Calculated properties

We ran TASK on an O vacancy defect near the interface of an amorphous Al₂O₃ film with a β-Ga₂O₃(2̄01) substrate (within a-Al₂O₃, 1.9 Å beyond interface 2, first shell of 3 Al) (remark: one site in one model; one charge is only metastable; a lower structure may be missing; the same calculation in HSE06 missed its lab check) and found that its defect transition energy (+2/+1) measured upward from the top of the β-Ga₂O₃ valence band is 4.91 eV and its defect transition energy (+2/0) measured upward from the top of the β-Ga₂O₃ valence band is 4.27 eV.